According to r²SCAN, Sr₃Al₂P₄(001) (No. 15) has a surface energy of 0.7 J/m2.